Calculated properties

PBEsol on r2SCAN+rVV10 geometries gives an unsupported (001) nanosheet comprising 6 cationic layers of orthorhombic Pca21-ZrO2 (polar axis c, with 1 NH3 taken up on each face per 27 Å² cell, faces named by its polarization as cut) (remark: not checked against measurements; the film left that phase as it relaxed, and what it became depends on the search; rough, as the bare film leaves this phase) an adsorption energy per NH3 relative to the bare film (negative if favorable) of -1.452 eV.

r2SCAN on r2SCAN+rVV10 geometries predicts that an unsupported (011) nanosheet comprising 8 cationic layers of orthorhombic Pca21-HfO2 (polar axis c, with 3 NH3 taken up on each face per 37 Å² cell) (remark: not checked against measurements; includes the effect of the field from its faces' net charge; rough, as the bare film leaves this phase) has an adsorption energy per NH3 relative to the bare film (negative if favorable) of -0.730 eV.